formula  symmetry  system  method  remark  activation energy for Os-vacancy-mediated diffusion at equilibrium under Os-rich conditions, referenced to the most stable site [eV]  equilibrium activation energy Q for diffusion via Al vacancies in the Os-rich limit, measured from its lowest-energy site [eV]  equilibrium activation energy Q for diffusion via Os vacancies in the Al-rich limit, measured from its lowest-energy site [eV]  activation energy for Al-vacancy-mediated diffusion at equilibrium under Al-rich conditions, referenced to the most stable site [eV]
AlOs  Pm-3m  Ru impurity, Δμ_i ≤ 0 and vacancy E_f ≥ 0 as the only bounds on the rich limits, no limits from other compounds  r2SCAN  this method missed its lab check; this route is in doubt  4.25  7.55  3.37  10.20